Calculated properties

Compound & Symmetry & System & Method & Remark & Result \\
\hline
the gas-phase protolysis SiCl(CH3)3 + HBr → SiBr(CH3)3 + HCl & - & - & CCSD(T)//ωB97X-D3(BJ) & - & reaction enthalpy at 298 K 1.9 kJ/mol \\
aqueous cleavage of the Si-O bond of Si(OH)2F-OH by two HF & - & 3 further explicit waters, etchant at 1 mol/L, its parts already together, associative path & r2SCAN-D4/SMD//B3LYP-D4 & this method missed its lab check; the change with temperature is unreliable & log10 of the Eyring rate per bond in s⁻¹ (80 °C, 1 mol/L of preassociated etchant) 6.0 \\
orthorhombic Lu2Ni2In & Cmmm & with the a axis shorter than b & RPBE & not checked against measurements & squared Drude plasma energy (along a) 26.8 eV²; squared Drude plasma energy (along b) 8.83 eV²; squared Drude plasma energy (along c) 25.2 eV² \\
4H-silicon carbide & P63mc & Ga–O complex (Ga_Si–O_C), 4H polytype, charge 0, spin 1/2, on the hexagonal site of Si and the quasi-cubic site of C, about C1 symmetry, nucleus: Ga with 3 C at 1.96 Å and 1 O at 2.15 Å, part of the defect, 3.37 Å from the atom with the most spin & PBEsol on HSE06 geometries & - & quadrupole coupling eQVzz/h of ⁶⁹Ga 81.0 MHz; net spin on the atom (in its Voronoi cell) 0.040 electrons \\
amorphous Ga-Zn oxide (Ga:Zn = 2:1) & - & mean spectrum of 8 random O atoms, defect-free, quenched sample 4, 1 eV broadening, energy scale calibrated to ZnO's measured peak & LAK with a full core hole on r2SCAN geometries & not checked against measurements; a learned potential made the glass & peak cross-section of the O K-edge absorption (the only peak) 1.13 Mb \\
triclinic Ge4Se3S & P-1 & N-on-S substitution (N_S), an ordered alloy & r2SCAN+rVV10 & - & unpaired electrons (charge 0) 1; unpaired electrons (charge -1) 0.0 \\
decomposition RuH* ⟶ Ru* + H* over Al/Ru-terminated RuAl(110) & - & - & RPBE//rev-vdW-DF2 & this method puts whole depositions too far uphill & reaction energy (each species adsorbed separately) -0.31 eV \\
Sb-for-W substitution in amorphous W39Si23N38 & - & mean over sites & r2SCAN & not checked against measurements; a learned potential made the glass; some hops end in hardly any well; sites were chosen for an easy hop of the host's atom & barrier to hop into a neighbouring W vacancy 1.56 eV \\
hydroxylated monoclinic HfO2(-111), with 2.3 terminal OH and 2.3 bridging OH per nm² & - & reaction CoCp(CO)2 → Co(C5H5)(CO)* + CO (neutral ligand's displacement), 1.31 nm² cell & transition-state theory on r2SCAN+rVV10 & not checked against measurements; a spin crossing wasn't calculated; its electronic state is in doubt; the barrier may be largely the molecule's release from another site; the products lie above the transition state & log10 of the rate constant of crossing the barrier in s⁻¹ (from the adsorbed state, 300 °C) 2.3; log10 of the rate constant of crossing the barrier in s⁻¹ (from the adsorbed state, 400 °C) 4.1 \\
bare NiO(100) & - & recoil ejection of Ni from the surface, kick along the outward normal to the Ni atom, which has 5 Ni-O bonds to the surface and lies 0.01 Å below the highest atom, 1.38 nm² cell at 0 K & RPBE on r2SCAN geometries & not checked against measurements & frozen-atom removal energy (to take neutral Ni far away with every atom frozen) 5.12 eV \\
a-SiO2 surface at a coverage of 4.1 F nm⁻² & - & etch step (*O)2SiF2 + CF3(g) → (*O)SiF2• + *OCF3 (CF3• breaking the Si-O back bond, from the O side), at a site with one Si that starts bonded to F at 1.56, F at 1.58, O at 1.60 and O at 1.61 Å, whose 1.61 Å bond breaks, 1.45 nm² cell & rev-vdW-DF2//r2SCAN+rVV10 & not checked against measurements; one patch of a glass that a learned potential made; one site of one small amorphous model; the surface is metastable, as it has a lower form & adsorption energy before reaction (negative if bound) -0.24 eV; reaction energy (from the separated reactants to the product) 1.56 eV; reaction energy (from the separated reactants to the product, at the best site found) 1.25 eV \\
tetragonal InAlP2 & P-4m2 & Ti-on-Al substitution (Ti_Al) & HSE06 & this method missed its lab check & highest stable charge 1 e; lowest stable charge -1 e \\